At the r²SCAN level, a neutral vacancy on the La sublattice in Ba4La2RuSbO12 [C2/m, monoclinic] (under lanthanum-rich conditions) shows a unrelaxed formation energy of 13.33 eV.
According to r²SCAN, a neutral vacancy on the F sublattice in KNOF2 [Pnma, orthorhombic] (under fluorine-rich conditions) has a unrelaxed formation energy of 3.38 eV and a change of net moment of 1 μB.
At the r2SCAN+rVV10 level, a neutral vacancy on the Rb sublattice in RbYbSb [P4/nmm, tetragonal] (under rubidium-rich conditions) shows a unrelaxed formation energy of 1.12 eV.
At the r²SCAN level, a neutral vacancy on the Cu sublattice in Cu6SnWS8 [F-43m, cubic] (under copper-rich conditions) shows a unrelaxed formation energy of 1.04 eV.